Computed values

gallium nitride, nearest-neighbor F_N–S_N pair by HSE06 -> M_tot (q = +3) 0 μ_B, M_tot (q = +1) 0 μ_B